First-principles data

clean monoclinic HfO2(001) slab, surface Hf atom (bonded to 5 O, and to Cl of the adsorbate; 0.6 Å below the adsorbate-free surface's top heavy atom) beside intact adsorbed ZrCl4, at a coverage of 0.95/nm² | PBEsol ΔSCF on r2SCAN+rVV10 geometries (remark: its lab check passed, but had no case like this; the surface is metastable, as it has a lower form; partly dissociated, with a bond stretched by over 18%; its calibration, in a metal, may not carry over; a bond of the surface opens; less sure for a transition metal in a compound) | Hf 4f7/2 binding energy (referenced to the vacuum level of the adsorbate-free surface, calibrated to one measured line) 21.97 eV